Simulation summary

| Compound | Symmetry | System | experiment | Method | Remark | Result |
|---|---|---|---|---|---|---|
| PbZn4SSe4 | I-4m2 | - | - | r2SCAN meta-GGA | - | formation enthalpy -0.74 eV per atom |
| TaNb3B4 | Cm | - | - | HSE06 hybrid DFT | - | formation enthalpy -0.94 eV per atom |
| Si3Ge7 | R3m | - | - | r²SCAN+SOC | - | volume per atom 21.9 Å³ per atom |
| SiGe | P63mc | - | Si0.5Ge0.5 (alloy, amorphous): optical gap 1.43 eV (film, hydrogenated a-Si,Ge:H, about 50 at.% Ge, magnetron sputtered, Tauc plot) | DD-PBE0 | - | theoretical VBM–CBM gap 0.92 eV |
| Hg3Mg3S5Te | P3m1 | - | - | MACE-MPA-0 (machine-learned potential) | - | Hill-averaged shear modulus GH 14.13 GPa; polycrystalline Young's modulus (Hill) 38.53 GPa; elastic constant C11 64.01 GPa; elastic constant C12 38.13 GPa; elastic constant C13 34.00 GPa; elastic constant C33 82.74 GPa |
| PtNiCu2 | P4/mmm | - | - | r²SCAN+rVV10 | - | average DOS within approximately ±0.2 eV of the Fermi level 1.039 states/eV per atom; direction-averaged Drude plasma frequency 6.181 eV; ωp (basal plane) 6.564 eV; c-axis Drude plasma frequency 5.334 eV; (ρλ)_avg over directions 6.927 10⁻¹⁶ Ω m²; resistivity–mean free path product in the basal plane 6.025 10⁻¹⁶ Ω m² |
| CdZn3S2Se2 | Amm2 | with the lattice vectors of MgZn3S2Se2 | - | DFT (PBEsol) | without LO-TO splitting | highest optical phonon frequency at Γ 311 1/cm |
| Sb4Se3 | R-3m | uniaxial strain ε = +2% along [1-100] | - | HSE06+D3(BJ) | - | strain energy per atom 2.199 meV/atom; longitudinal stress in uniaxial tension (+) or compression (−) 1.345 GPa |
| NiRhF6 | R-3 | with the lattice vectors of ZnRhF6 | - | OFR2 | doubtful: the gap is so narrow that the bands may be crossed or inverted | theoretical VBM–CBM gap 0.07 eV |
| TaNbCo6 | Fm-3m | - | - | AM05 | - | theoretical VBM–CBM gap 0.00 eV |
| RbHgF | P4/nmm | with the lattice vectors of CsHgF | - | LMBJ | - | theoretical Eg^dir 2.386 eV |
| BaSrF2 | R-3m | +1.5% (0001) biaxial strain | - | r2SCAN meta-GGA | - | volume per atom 28.9 Å³ per atom |